Calculated properties

r2SCAN+rVV10 on rev-vdW-DF2 geometries gives an ordered monolayer of the phosphonic acid C8H19O3P (R-PO(OH)2 → RPO3* + H2, R = octyl) on pristine Cu(100) (5.26 × 10¹⁴ molecules/cm², 2 per cell) (remark: this kind of calculation missed its lab check; such changes were mostly too negative) a change in work function on coating of 0.45 eV.